- surface-fluorinated monoclinic HfO2(001) bearing 7.6 bridging fluorine atoms per square nanometer, surface Hf atom (bonded to 4 O and 2 F, and to P of the adsorbate; 1.0 Å below the adsorbate-free surface's top heavy atom) beside intact adsorbed PH3, surface coverage 0.95 nm⁻²: r²SCAN ΔSCF on r²SCAN+rVV10 geometries (remark: its lab check passed, but had no case like this; one of several forms of this termination; the surface is metastable, as it has a lower form; its calibration, in a metal, may not carry over; less sure for a transition metal in a compound) Hf 4f7/2 core-level binding energy (CLBE, from the surface's pre-adsorption vacuum level, aligned to one measured peak) 22.57 eV